Simulation summary

Task: estimate the r²SCAN result for SrRu2Si in P2_1/m.
Answer: density 6.59 g/cm³, cohesive energy 5.16 eV/atom and states at Fermi level 0.543 per eV per atom

Q: What does r²SCAN give for K2BaGd2O5 in R3m?
A: The density is 5.75 g/cm³, the energy above competing phases is 59 meV/atom and the cohesive energy is 5.43 eV/atom.

Task: estimate the r²SCAN result for Sr2MnO3 in Immm.
Answer: density 5.23 g/cm³, energy above competing phases -4 meV/atom, cohesive energy 5.22 eV/atom and states at Fermi level 0.10 per eV per atom

Q: What does r²SCAN give for SrCdPb in P6_3mc?
A: The density is 7.40 g/cm³, the cohesive energy is 2.46 eV/atom and the states at Fermi level is 0.06 per eV per atom.

Task: estimate the r²SCAN result for Ca2PbSnTeSe3 in Pmmm.
Answer: density 5.52 g/cm³, energy above competing phases 77 meV/atom, cohesive energy 3.84 eV/atom and states at Fermi level 0.00 per eV per atom

Q: What does r²SCAN give for Y2MoN4 in P212121?
A: The density is 5.80 g/cm³, the energy above competing phases is 85 meV/atom and the cohesive energy is 5.99 eV/atom.

Task: estimate the r²SCAN result for LaZr3N5 in C2/m.
Answer: density 6.55 g/cm³, energy above competing phases 6 meV/atom and cohesive energy 6.80 eV/atom

Task: estimate the r²SCAN result for PbReO3 in Imma.
Answer: density 11.50 g/cm³, energy above competing phases 107 meV/atom and cohesive energy 5.16 eV/atom

Task: estimate the r2SCAN+rVV10 result for HoMgPS in Pnma (without spin polarization).
Answer: density 4.61 g/cm³

Task: estimate the r2SCAN+rVV10 result for RaTe3 in P4_2/ncm.
Answer: density 6.68 g/cm³, energy above competing phases 53 meV/atom and cohesive energy 3.29 eV/atom

Q: What does r²SCAN give for hexagonal MnNiGe?
A: The density is 7.89 g/cm³, the energy above competing phases is 39 meV/atom, the cohesive energy is 4.21 eV/atom and the states at Fermi level is 0.31 per eV per atom.

Q: What does r2SCAN+rVV10 give for La2SbTe2 in Ibam?
A: The density is 6.11 g/cm³, the energy above competing phases is 131 meV/atom, the cohesive energy is 4.83 eV/atom and the states at Fermi level is 0.13 per eV per atom.

Q: What does r²SCAN give for Ba3In2F12 in P4/mbm?
A: The density is 5.61 g/cm³, the energy above competing phases is -39 meV/atom and the cohesive energy is 4.87 eV/atom.

Q: What does r2SCAN+rVV10 give for YBiHfO5 in Pna2_1?
A: The density is 8.32 g/cm³, the energy above competing phases is 82 meV/atom and the cohesive energy is 6.52 eV/atom.

Q: What does r²SCAN give for CrCl in I4/mmm?
A: The density is 3.64 g/cm³, the energy above competing phases is 543 meV/atom and the cohesive energy is 2.90 eV/atom.

Task: estimate the r²SCAN result for MgMn3Ni3Rh in R-3m.
Answer: density 7.46 g/cm³, energy above competing phases 28 meV/atom, cohesive energy 4.16 eV/atom and states at Fermi level 0.19 per eV per atom